Computed values

orthorhombic Hf2MgO5 (space group No. 63) / MACE-MPA-0 (machine-learned potential) (remark: without LO-TO splitting) / top optical phonon: 682 cm-1
Zr4AlC3 (space group P63/mmc) / r²SCAN / lattice constant a: 3.340 Å / lattice constant c: 25.31 Å
orthorhombic distrontium silicate(010) surface (space group No. 70), 10.2-Å-thick slab / r2SCAN+D3(BJ)-ATM / electron affinity: 1.90 eV
tetragonal ordered NaIn0.5Ga0.5Se2 (space group No. 82) / PET-OMat-S (machine-learned potential) / bulk modulus: 27 GPa